formula & symmetry & case & method & remark & result \\
\hline
Hf2TaSi2Ge & Cmmm & - & HSE06 & - & mean atomic volume 17 Å^3/atom \\
tetragonal TiMnFe$_{2}$Ir$_{2}$Al$_{2}$ & P$\bar{4}$m2, no. 115 & P$\bar{4}$m2 ordering, 67% unlike pairs & r²SCAN & doubtful: it includes the strain energy of another functional's geometry & E$_{rel}$ (reference: P$\bar{4}$m2 ordering, 100% unlike pairs) 5.004 meV/atom \\
rhombohedral CdFe$_{3}$O$_{4}$ & R$\bar{3}$m, no. 166 & - & PBEsol & - & mean atomic volume 10 Å^3/atom \\
monoclinic Ga$_{2}$Al$_{3}$AsSb$_{4}$ & Cm, no. 8 & +1% [010] uniaxial strain & HSE06 & - & cell parameter a 22.28 angstrom; b lattice parameter 4.334 angstrom; unit cell dimension c 6.031 angstrom; volumetric mass density 4.635 g/cm^3; mean distance to the closest neighbouring atom 2.590 angstrom; minimum first-shell distance around Sb 2.651 angstrom \\